HSE06 hybrid DFT gives the Sn$_\text{Al}$ defect in aluminium nitride (charge 0, spin 1/2, about Cs symmetry, nucleus: Al with 4 N at 1.88 to 1.91 Å, 3.0 Å from the atom with the most spin, mean of 2 alike) (remark: this charge is never the stable one; the isotropic part lacks core polarization) an isotropic hyperfine parameter a for ²⁷Al of -10.3 MHz and a b(²⁷Al) = (A$_∥$ − A$_{iso}$)/2 of 1.23 MHz.

PBEsol on HSE06 geometries predicts that N on O's site next to Si on Al's site in α-Al2O3 (R-3c) (charge +1, spin 1/2, about C1 symmetry, nucleus: Al with 5 O at 1.82 to 1.99 Å and 1 N at 2.16 Å, 2.16 Å from the atom with the most spin) (remark: the isotropic part lacks core polarization) has an isotropic hyperfine parameter a for ²⁷Al of 4.01 MHz and a b(²⁷Al) = (A$_∥$ − A$_{iso}$)/2 of 3.26 MHz.